Simulation summary

hexagonal WN (space group P6_3/mmc), -1.5% biaxial strain parallel to (0001) / GGA-PBE / mean density of states in a window of roughly ±0.2 eV centred on EF 0.319 states/eV per atom / energy relative to the unstrained structure 11.94 meV per atom / mean in-plane stress σ∥ (positive = tensile) -12.51 GPa
Mo4S7Se (space group P3m1), -1.5% biaxial strain in the (0001) plane / GFN1-xTB (tight binding) (remark: doubtful: it relaxed to a cell whose proportions differ from the given one's by over 8%) / cell volume per atom 17.7 Å³/atom
trigonal FeCoO2 (space group P3m1), +0.75% strain applied along the [0001] axis / vdW-DF-C09 / mean density of states in a window of roughly ±0.4 eV centred on EF 1.077 states/eV per atom / spin polarization near the Fermi level -67.58 % / maximum local spin moment 3.624 Bohr magnetons
spinel Si3N4, -0.8% biaxial strain parallel to (110) / r²SCAN+D3(BJ) (remark: doubtful) / hole effective mass (harmonic mean over directions) 0.687 mₑ
tetragonal TaSiGe2 (space group P-4m2) / GGA-PBE / mean density of states in a window of roughly ±0.2 eV centred on EF 0.768 states/eV per atom / ⟨vF⟩ 3.434 10⁵ m/s
tetragonal Zn2CdHgS4 (space group P-42m) / Stillinger-Weber (force field) / softest optical mode frequency at q = 0 (negative if unstable) 95.16 1/cm
tetragonal NaAgLu2O4 (space group I-4m2) / rSCAN (remark: doubtful: it includes the strain energy of another functional's geometry) / formation energy per atom -2.68 eV/atom
monoclinic Pb8SeTe7 (space group C2/m) / DFT-LDA / computed VBM–CBM gap 0.49 eV
cubic Mn3AlC (space group Pm-3m), spin-restricted / GGA-PBE / lattice parameter a 3.775 Å / D_calc 6.290 g/cm³ / avg. NN distance rNN 2.044 Å; vs lab value: Mn3AlC (E2_1, Pm-3m): a = 3.872 Å
SnGe5Si2 (space group P3m1), P3m1 order with 30% unlike pairs / GGA-PBEsol / energy relative to the P3m1 ordering with 20% unlike pairs 0.746 meV per atom
tetragonal IrMn (space group P4/mmm) / TPSS / total magnetic moment per atom 0.00 μB/atom
tetragonal Ge3Sn (space group P-4m2) / MACE-MPA-0 (machine-learned potential) / formation energy per atom 0.04 eV/atom
cubic Ti2MoPt (space group Fm-3m) / GGA-PBE / bulk modulus 194 GPa
SnGe11 (space group P3m1) / PET-OMAD-S (machine-learned potential) / single-crystal elastic constant C44 30.15 GPa / ν (Hill average) 0.251 / calculated Vickers hardness (empirical relation) 5.215 GPa / longitudinal acoustic velocity (polycrystalline average) 4.409 km s⁻¹ / polycrystalline transverse sound velocity 2.541 km s⁻¹ / Debye temperature from elastic constants 292.3 K
In4C2Ge (space group R3m) / DFT-LDA / cell volume per atom 19.6 Å³/atom
trigonal W2STe3 (space group P-3m1) / GGA-PBEsol (remark: doubtful: the gap is so narrow that the bands may be crossed or inverted) / computed VBM–CBM gap 0.14 eV